{"formula": "Si: silicon with 1 B added and 4 Si removed, in charge state −2, structure aeebd2", "xc": "PBEsol", "total energy change from the initial state [eV]": -0.72}